First-principles data

Crystal & System & Functional & Intrinsic atomic orbital charge on Pb [e] & Mean intrinsic atomic orbital charge per H3SiO4 ligand [e] & Mean intrinsic atomic orbital charge per water ligand [e] & Intrinsic atomic orbital charge on the most positive H [e] \\
\hline
aqueous [Pb(H3SiO4)2(H2O)2] & distorted seesaw, singlet, ligand bound by 2 O, protonated at O ×6; ligand, in any protonation state: silicate & ωB97M-V/SMD//B3LYP-D4 with no outer waters & 1.28 & -0.70 & 0.05 & 0.424 \\